First-principles data

At the HSE06 hybrid DFT level, Ti on Hf's site next to interstitial H in monoclinic HfO2 (space group P21/c) (net spin 0 μB at charge +1 and 1 μB at charge 0, in a metastable form at charge +1) shows a transition level above valence band (+1/0) of 3.30 eV and a transition level below conduction band (+1/0) of 2.42 eV.

According to r²SCAN+rVV10, a single Mg adatom on Si(100)-(2×1), with one OH and one H on each dimer, and every OH on the same side of the row (remark: this method missed its lab check on metal adatoms) has an adsorption energy from the free atom, in one structure with a surface group's bond to H opened of -2.338 eV.

According to HSE06 on r²SCAN geometries, an O atom (bonded to 1 Ga and 3 Zn; 3.01 Å from the defect) at an O vacancy (charge +2; the missing O was bonded to 2 Ga and 1 Zn; nearest metals Zn at 2.6 Å, Ga at 2.9 Å, Ga at 3.0 Å, Zn at 3.1 Å and Zn at 3.2 Å) in In-Ga-Zn oxide (amorphous, 1:1:2 metal atomic ratio) (remark: such values missed their lab check; a learned potential made the glass; includes a lasting rearrangement of the glass) has a quadrupole coupling C_Q of ¹⁷O of -2.94 MHz.

At the r2SCAN meta-GGA level, an O vacancy near the interface of SiO2 on the polar faces of GaN (3.0 Å into the amorphous SiO2 from interface 1, the Ga face, (0001), of GaN against SiO2, total charge +1, reaction: Si-H-Si → Si-Si + H on a nearby anion) (remark: one path at one site in one model; not checked against measurements) shows a forward barrier of 2.24 eV.

At the HISS level, V<sub>Ga</sub>-Sn<sub>Ga</sub> in ZnGaInO<sub>4</sub> (space group P2/m) (ordered cation arrangement, net magnetization 1 μB (q = -1), 0 μB (q = -2)) (remark: one charge is never the lowest (negative U); such values missed their lab check) shows a relaxation energy (charge -1, from the geometry of charge -2) of 1.17 eV, a Huang Rhys factor (charge -1, from the geometry of charge -2) of 41, an effective phonon energy (charge -1, along the -1/-2 configuration coordinate) of 24 meV, a relaxation energy (charge -2, from the geometry of charge -1) of 1.44 eV, a Huang Rhys factor (charge -2, from the geometry of charge -1) of 43 and an effective phonon energy (charge -2, along the -1/-2 configuration coordinate) of 30 meV.

According to r²SCAN with semicore states, an O atom (bonded to 1 In, 1 Ga and 1 Zn at 1.87 to 2.07 Å) in In-Ga-Zn oxide (amorphous, 1:4:1 metal atomic ratio) (defect-free, melt-quenched sample 6) (remark: such values missed their lab check; a learned potential made the glass) has a quadrupole coupling C_Q of ¹⁷O of 3.61 MHz.

At the LC-ωPBE-D3(BJ)/SMD//B3LYP-D4 level, the aqueous cleavage of the Si-N bond of Si(NHSiH3)(NH2)2-NH2 (a cluster model of silicon nitride) by acid hydrolysis with H3O⁺ (3 further explicit waters, etchant at 1 mol/L, associative path) (remark: this method missed its lab check; the change with temperature is unreliable; ωB97M-V's Si-N barriers are far below those from measured etch rates) shows a log10 of the Eyring rate per bond in s⁻¹ (160 °C, 1 mol/L of etchant) of 9.1.

According to r2SCAN meta-GGA, an O atom (of a hydroxyl; neighbours Zn at 2.03 Å (which has 4 O), In at 2.15 Å (6 O), In at 2.29 Å (6 O); H at 1.011 Å; 1.01 Å from the defect) at interstitial H (charge +1; as a hydroxyl; nearest metals In at 2.6 Å, Zn at 2.7 Å, In at 2.7 Å, Ga at 2.7 Å and In at 3.0 Å) in In-Ga-Zn oxide (amorphous, 2:1:2 metal atomic ratio) (remark: not checked against measurements; a learned potential made the glass; without the cell's charged background, about 0.2 eV higher per unit of positive charge; with the core hole its sign may differ) has an initial-state O 1s binding-energy shift (relative to its element's mean in the defect-free film) of 0.64 eV and an initial-state O 1s binding-energy shift (relative to the same atom without the defect) of 1.53 eV.

According to rev-vdW-DF2//r²SCAN+rVV10, the removal of one surface atom as Zr(g) on O-substituted ZrN(100) (9.5 N per nm² replaced, starting from the bare surface) (in-plane supercell area: 0.84 nm2) (remark: not checked against measurements; an upper bound) has a removal energy (at the easiest site found, with any ligands taken from the surface) of 7.06 eV.

At the r²SCAN ΔSCF on r²SCAN+rVV10 geometries level, a surface W atom (bonded to H and 10 W; level with the adsorbate-free surface's top heavy atom; one of 2 alike) beside the adsorbed product of the step B2H6 → H* + B2H5* (B2H6 dissociates at its B-H bond) on bare W(110) slab (adsorbate coverage of 0.88 per nm²) (remark: its lab check passed, but had no case like this; the product may have lower forms) shows a core-level W 4f7/2 binding energy (from the Fermi level, calibrated to one measured line) of 31.19 eV, a core-level W 4f7/2 binding-energy shift (relative to the substrate's own line) of -0.20 eV, an initial-state part of the W 4f7/2 shift (relative to the substrate's own line) of -0.06 eV and a final-state (screening) part of the W 4f7/2 shift (relative to the substrate's own line) of -0.14 eV.

At the r2SCAN meta-GGA level, Pt migration by the interstitial mechanism in hexagonal La2O3 (space group P-3m1) (path: the lowest for long-range travel within one plane, charge 0) (remark: a rival form or path lies close; not checked against measurements) shows a migration volume (positive if pressure raises the barrier) of -2.8 Å³, a slope of the migration barrier with tensile biaxial strain in the (001) plane of 28 meV/%, a slope of the migration barrier with tensile strain under uniaxial stress along [100] (minimum over orientations) of -31 meV/% and a slope of the migration barrier with tensile strain under uniaxial stress along [100] (maximum over orientations) of 43 meV/%.

At the HSE06 on r²SCAN geometries level, an O atom (bonded to 4 Zn; 3.11 Å from the defect) at an O vacancy holding one H (charge -1; as H on metal; the missing O was bonded to 1 Ga and 3 Zn; nearest metals Zn at 1.8 Å, Zn at 1.9 Å, Ga at 2.3 Å, Zn at 2.4 Å and Zn at 3.3 Å) in amorphous ternary oxide containing gallium and zinc in a mole ratio of 1 to 2 (remark: such values missed their lab check; a learned potential made the glass; metals trap two of the electrons, and in HSE06 such forms are almost never as stable as charge +1; includes a lasting rearrangement of the glass) shows a quadrupole coupling C_Q of ¹⁷O of 2.94 MHz.

According to dielectric-dependent range-separated hybrid r²SCAN, Nb_Pd in free-standing monolayer penta-PdSe<sub>2</sub> (remark: the same atoms are lower as another defect; such values missed their lab check) has a transition level above valence band (0/-1) of 2.40 eV, a transition level below conduction band (0/-1) of 0.41 eV, a transition level relative to the vacuum level (0/-1) of -3.90 eV, a transition level above valence band (-1/-2) of 2.97 eV, a transition level below conduction band (-1/-2) of -0.17 eV and a transition level relative to the vacuum level (-1/-2) of -3.33 eV.

According to DFT (PBEsol), polar orthorhombic Hf<sub>0.5</sub>Zr<sub>0.5</sub>O<sub>2</sub> (space group Pca2_1) with 3.12% of the cations replaced by Y and 3.12% by P (fully relaxed Hf<sub>15</sub>Zr<sub>15</sub>YPO<sub>64</sub> supercell, one special quasi-random structure) (remark: not checked against measurements) has a mean optical permittivity of 5.22.

At the r2SCAN meta-GGA level, bulk Si (Fd-3m) containing N_Si defects at a site fraction of 0.463% (2.3×10²⁰ cm⁻³) (neutral dopant in a 3m configuration, repeated periodically, cell clamped at the dopant-free r2SCAN lattice, SO coupling ignored) (remark: not checked against measurements; another form is close in energy, and other methods may prefer it) shows a shift of the valence band edge on doping (aligned at the host's cores) of -0.005 eV, a spectral weight kept by the valence band edge of 93 %, a share of the valence band edge on N of 0.6 %, a spin splitting of the valence band edge (minority minus majority) of -0.011 eV, a shift of the conduction band edge on doping (aligned at the host's cores) of 0.001 eV and a spectral weight kept by the conduction band edge of 83 %.

At the LAK on r²SCAN geometries level, an In atom (bonded to 5 O at 2.09 to 2.18 Å) in amorphous ternary oxide containing indium and zinc in a mole ratio of 1 to 5 (defect-free, melt-quenched sample 5) (remark: such values missed their lab check, which had only other elements; a learned potential made the glass) shows a quadrupole coupling C_Q of ¹¹⁵In of 199 MHz.

According to PBEsol on r²SCAN geometries, P on Mo's site in amorphous Mo2C (mean over sites) (remark: not checked against measurements; a learned potential made the glass) has a substitution energy (against bulk P and bulk Mo) of -0.49 eV.

At the DD-PBE0 on HSE06 geometries level, the point defect Cd<sub>Al</sub> in 2H-AlN (charge +1, spin 1, about C1 symmetry, nucleus: Al with 4 N at 1.87 to 1.89 Å, 1.89 Å from the atom with the most spin, the higher in isotropic coupling's size of 2 such) (remark: the isotropic part lacks core polarization) shows an isotropic ²⁷Al hyperfine coupling a of -14.4 MHz and an axial ²⁷Al hyperfine coupling b (A∥ = a + 2b) of 0.69 MHz.

According to rev-vdW-DF2//r²SCAN+rVV10, the ligand transfer F* + TiCl4 → Cl* + TiFCl3, which hands Cl to a top Al atom (originally bonded to 5 F) on α-AlF<sub>3</sub> (11-20) (in-plane supercell area: 1.39 nm2) (remark: not checked against measurements) has an energy of the most strongly bound state found (relative to the separated reactants) of -1.35 eV and a reaction energy (from the most strongly bound state found to the separated products) of 1.43 eV.

At the r²SCAN+rVV10 level, the etch step (*Si)SiCl3 + *Ge-Cl → *Si-*Ge + SiCl4(g), where the two that stay were already bonded before the step (SiCl4 leaving, with a neighbour's Cl; once the site has reacted with 2 HCl) on Cl-terminated Si<sub>0.5</sub>Ge<sub>0.5</sub>(100)-(2×1) with one Cl per dimer atom (site: Si, initial bonds (Å): Cl 2.04, Cl 2.04, Cl 2.04, Si 2.38, bond broken: 2.38 Å, cell area: 1.22 nm²) (remark: not checked against measurements; includes the strain of a crowded layer; may include the relief of strain in an etched pit; one random arrangement of the alloy) shows a reaction energy (to the adsorbed products, before desorption) of 0.58 eV.

At the harmonic transition-state theory on RPBE//rev-vdW-DF2 level, the reaction SiH(CH3)3* → Si(CH3)3* + H* on Mo(110) precovered with 2.3 (Cp) per nm² (1.75 nm² cell) (remark: any barrier to entering the layer is left out; may be too fast, as any rise to the separated fragments isn't counted) shows a log10 of the reaction probability per collision from the gas (300 °C, if the layer doesn't block it) of -12.0.

According to ωB97M-V/SMD//B3LYP-D4, the third transition state for Ge–O bond cleavage in Ge(OH)<sub>3</sub>-OGe(OH)<sub>3</sub> (GeO<sub>2</sub> cluster model) by H<sub>3</sub>PO<sub>4</sub> in water (2 further explicit waters, etchant at 1 mol/L, associative path; at this point: Ge-O breaks) has a Ge-O Wiberg bond order (bond to the leaving group) of 0.13, an intrinsic atomic orbital charge on the central Ge of 1.79 e and an intrinsic atomic orbital charge on the leaving O of -0.84 e.

At the HSE06 ΔSCF level, an Al atom (bonded to 5 O at 1.79 to 2.02 Å; bonded to the added O; 2.6 Å into the amorphous Al2O3 from the interface) at interstitial O (charge +1; spin moment 1 μB; 2.2 Å into the amorphous Al2O3 from the interface) in a stack of bilayer of a-Al<sub>2</sub>O<sub>3</sub> on top of a-InGa<sub>3</sub>Zn<sub>2</sub>O<sub>8</sub> (remark: atoms' shifts narrowly missed their lab check; one small model of the interface; the mean of any spin-split line; includes a wider rearrangement of the stack; the frozen core made Al's shifts 12% off in test molecules) shows a core-level Al 2p binding-energy shift (relative to the same atom without the defect) of 0.16 eV.

At the HSE06 hybrid DFT level, the point defect P<sub>Se</sub> in alpha-GeSe (Δμ<sub>i</sub> = 0 for all elements, relative to the elemental phases) (remark: not checked against measurements) shows a formation energy with Fermi level at valence band top (charge 0) of 1.51 eV.

According to LAK on r²SCAN geometries, the F-43m AlP host with selenium incorporated at 3.12% of the phosphorus lattice positions (7.6×10²⁰ cm⁻³) (neutral dopants in a periodic supercell, undoped r2SCAN lattice parameters, without SOC) (remark: the same calculation in HSE06 missed its lab check) has a calculated change in the band gap on doping (between the host-like band edges) of 0.014 eV.

According to harmonic transition-state theory on r²SCAN+rVV10//rev-vdW-DF2, the conversion of adsorbed Al(CH3)2 and adsorbed RhCl3 into adsorbed Al(CH3)2Cl and adsorbed RhCl2 on Al/Rh-terminated RhAl(110) (remark: the same calculation in rev-vdW-DF2 missed its lab check on barriers; close to its periodic image, so may depend on the cell's size; no saddle, as the path falls straight to the products) has a log10 of the forward rate constant in s⁻¹ (200 °C, per site at unit coverages) of 11.1, a log10 of the forward rate constant in s⁻¹ (300 °C, per site at unit coverages) of 11.2, a log10 of the forward rate constant in s⁻¹ (400 °C, per site at unit coverages) of 11.3 and a log10 of the backward rate constant in s⁻¹ (300 °C, per site at unit coverages) of 4.4.

At the optB88-vdW//rev-vdW-DF2 level, the reaction Ru(Me-amd)2(CO)2* + H* → Ru(Me-amd)(CO)2* + HMe-amd* on Ru(0001) precovered with 5.0 H per nm² (1.59 nm² cell, HMe-amd: N,N'-dimethylacetamidine, Me-amd: N,N'-dimethylacetamidinate) (remark: the same calculation in rev-vdW-DF2 missed its lab check on clean surfaces' barriers; the barrier may be far too high, as the path may not begin at the reactant's lowest pose; the saddle has no imaginary mode on a rigid slab; the search may have missed a lower arrangement of the layer; the barrier may be too low, as DFT didn't follow the whole path; DFT didn't follow the whole path) shows an activation barrier from the separately adsorbed reactants of 1.61 eV.

At the DFT (PBEsol) level, fluorine at the coincidence-site-lattice interface between copper (111) and tantalum-terminated rock-salt TaN(111) (solute coverage 1 atom per 0.72 nm², 13:9 coincidence cell, 13.9° rotation, TaN strained -2.3% and -2.3%) (remark: not checked against measurements; an idealized interface, with no sites tried inside the TaN; the partner has distorted) shows a segregation energy from a substitutional site in bulk Cu (negative if bound) (most stable site) of -1.41 eV.

According to PBEsol ΔSCF on r²SCAN+rVV10 geometries, a Si atom (in C2H6ClSi; bonded to 2 C and Cl, and to Ti of the surface) of reacted SiMe2Cl2 (split into C2H6ClSi (on Ti) and Cl (on Ti)) on bare TiN(100) (coverage 0.86 per nm²) (remark: not checked against measurements; other products may be lower) has a core-level Si 2p3/2 binding-energy shift (relative to Si bonded to 2 C and 2 Cl in gaseous SiMe2Cl2, after adding the adsorbate-free surface's work function) of -4.92 eV.

At the r2SCAN meta-GGA level, V_O near the interface of orthorhombic HfO<sub>2</sub> with its (100) face on amorphous Al<sub>2</sub>O<sub>3</sub> (5.1 Å from interface 2 in a-Al<sub>2</sub>O<sub>3</sub>, coordinated by 3 Al) (remark: one site in one model; a lower structure may be missing; the same calculation in HSE06 missed its lab check) shows an effective correlation energy U (charge +1) of 0.08 eV.

According to B3LYP-D4/C-PCM, the second intermediate in the aqueous cleavage of the Si-N bond of Si(CH2SiH3)(OH)2-NHSiH3 (a cluster model of SiCN) by F⁻ with NH4⁺ (3 further explicit waters, etchant at 1 mol/L, its parts already together, associative path; at this point: adduct) has a Si-N distance (bond to the leaving group) of 2.087 Å, a Si-F distance (new bond) of 1.737 Å and an angle between the new bond and the bond to the leaving group of 176 degrees.

According to r²SCAN+rVV10, the reaction Si-O + H2 → Si-H + H-O of one molecule with one Si-O bond in Si<sub>4</sub>O<sub>5</sub>N<sub>2</sub> in non-crystalline form (one representative site, d(Si–O) = 1.62 Å, ∠Si–O–Si = 124°, attacked Si bound to 3 O + 1 N, leaving O to 2 Si) (remark: a learned potential made the glass; the attacked bond doesn't fully break) has a zero-point correction to the transition-state energy (relative to the free gas and the empty glass) of 0.14 eV and a zero-point correction to the reaction energy (from the free gas and the empty glass) of 0.27 eV.